Calculated properties

r²SCAN-D4//ωB97X-D3(BJ) predicts that the gas-phase dissociative ionization e⁻ + TeS2 → TeS⁺ + S + 2 e⁻ (remark: not checked against measurements) has a thermodynamic threshold (T = 0 K) of 11.47 eV.
r²SCAN+rVV10 gives Ti-doped polar orthorhombic ZrO2 (Pca2₁) with Ti on 6.25% of cation sites ((001) film at 0% biaxial strain, one quasi-random Zr30Ti2O64 cell, uniform polarization reversal through the tetragonal structure) (remark: this method missed its lab check; real films switch at far lower fields) an intrinsic coercive field from max. dE/dP along the path, forward switching of 7.7 MV/cm and an intrinsic Ec from the steepest slope of the path (backward) of 10.7 MV/cm.